Simulation summary

Within PET-OMat-S (machine-learned potential), Cu3AgCd2I8 (C2) is found to have a transverse elastic wave velocity in the polycrystal of 1.214 km s⁻¹ and an elastic Debye temperature θD of 122.5 K.
Mg8Si3GeO16 (Pm) was studied in SevenNet-0 (machine-learned potential), where its transverse elastic wave velocity in the polycrystal equals 4.480 km s⁻¹ and its elastic Debye temperature θD equals 669.1 K.
ZnSiO3 (Pnma) was studied in GGA-PBEsol, where its transverse elastic wave velocity in the polycrystal equals 5.102 km s⁻¹ and its elastic Debye temperature θD equals 833.6 K.
Ni2Co5Ru3 (Amm2) was studied in SevenNet-l3i5 (machine-learned potential), where its transverse elastic wave velocity in the polycrystal equals 2.808 km s⁻¹ and its elastic Debye temperature θD equals 414.7 K.
Ca2PdRh3Ge2P2 (C2) was studied in MACE-MPA-0 (machine-learned potential), where its transverse elastic wave velocity in the polycrystal equals 2.543 km s⁻¹ and its elastic Debye temperature θD equals 326.7 K.
Within HSE, Ta2VN3 (R32) is found to have a transverse elastic wave velocity in the polycrystal of 4.607 km s⁻¹ and an elastic Debye temperature θD of 704.1 K.
Within GGA-PBEsol, Ta2RuRhGaAl (Amm2) (remark: doubtful: it relaxed to a cell whose proportions differ from the given one's by over 8%) is found to have a transverse elastic wave velocity in the polycrystal of 2.371 km s⁻¹ and an elastic Debye temperature θD of 322.7 K.
MgCd3Zn2Te4S2 (Cm) was studied in PET-OMat-S (machine-learned potential), where its transverse elastic wave velocity in the polycrystal equals 1.820 km s⁻¹ and its elastic Debye temperature θD equals 195.4 K.
CsLiCd3O4 (Cm) was studied in r²SCAN, where its transverse elastic wave velocity in the polycrystal equals 2.104 km s⁻¹ and its elastic Debye temperature θD equals 279.1 K.
Within MACE-MPA-0 (machine-learned potential), ZnCuAl4O8 (F-43m) is found to have a transverse elastic wave velocity in the polycrystal of 4.420 km s⁻¹ and an elastic Debye temperature θD of 687.0 K.
CuAuInAlTe4 (I-4) was studied in r²SCAN, where its transverse elastic wave velocity in the polycrystal equals 1.820 km s⁻¹ and its elastic Debye temperature θD equals 195.1 K.
Within r²SCAN, MgLuScB6 (P-6m2) is found to have a transverse elastic wave velocity in the polycrystal of 5.622 km s⁻¹ and an elastic Debye temperature θD of 843.5 K.
Ba4SbAsH2 (Imma) was studied in PET-MAD-S 1.6 (machine-learned potential), where its transverse elastic wave velocity in the polycrystal equals 1.936 km s⁻¹ and its elastic Debye temperature θD equals 204.9 K.
Within GGA-PBEsol, Sr6LiMgIn4 (C2/m) is found to have a transverse elastic wave velocity in the polycrystal of 1.970 km s⁻¹ and an elastic Debye temperature θD of 203.1 K.
Within PET-OMAD-S (machine-learned potential), La2Ir2Pt4Zn (C2/m) is found to have a transverse elastic wave velocity in the polycrystal of 1.718 km s⁻¹ and an elastic Debye temperature θD of 218.3 K.
Co3Pd (P63/mmc) was studied in GGA-PBEsol, where its transverse elastic wave velocity in the polycrystal equals 3.081 km s⁻¹ and its elastic Debye temperature θD equals 453.6 K.